Calculated properties

[hybrid DFT (HSE06)] wurtzite AlN (P63mc), Sr on Al's site, charge +2, spin 3/2, about Cs symmetry (remark: the ground state is unsure): sum of Al atomic spin populations = -0.01 electrons, sum of N atomic spin populations = 2.86 electrons, sum of Sr atomic spin populations = 0.15 electrons
[hybrid DFT (HSE06)] alpha-Al2O3 (R-3c), Bi on Al's site, charge -1, spin 1/2, about C3 symmetry: sum of Al atomic spin populations = 0.05 electrons, sum of Bi atomic spin populations = 0.49 electrons, sum of O atomic spin populations = 0.46 electrons